NbInNa2O4 (I-42m) by PBEsol -> heat of formation -1.9 eV/atom
MgSn4Se5 (R-3m), +1% biaxial strain in the (0001) plane, other dimensions held by PBEsol -> lowest zone-centre optic mode frequency (negative when imaginary) 37.70 cm^-1
AlInB2N4 (Pmm2) by RPA@r2SCAN -> heat of formation -0.5 eV/atom
ZnCdMg2O4 (I-42m), biaxial ε_∥ = +1.6%, (001) plane by r2SCAN -> E(ε) − E(0) 1.564 meV atom⁻¹, average in-plane normal stress (+ tensile, − compressive) 1.184 GPa
Ca6MgCd3In2 (I4mm) by PBEsol -> heat of formation -0.4 eV/atom
wurtzite GaAs, [0001], [11-20] shear strain component = +4.5% by HSE06 -> computed band gap 1.2 eV; vs experiment: unstrained GaAs (zincblende, F-43m): band gap = 1.43 eV
ScLiK2I2Br4 (I4/m), biaxial ε_∥ = +0.75%, (110) plane by HSE06 -> computed band gap 4.1 eV
Ca2MgPd2 (Immm), +1.6% biaxial strain in the (001) plane by PET-OMAD-S (machine-learned potential) -> V/N 22 Å³ per atom